Calculated properties

| Compound | Space group | Method | Density of states N(E) averaged over approximately E$_F$ ± 0.2 eV [states/eV per atom] | ⟨v$_F$⟩ [10⁵ m/s] | Spin polarisation near the Fermi level [%] | Maximum atom-resolved spin moment [μB] |
|---|---|---|---|---|---|---|
| Co2PtNi | I4/mmm | MS1 | 0.806 | 3.649 | -57.24 | 1.994 |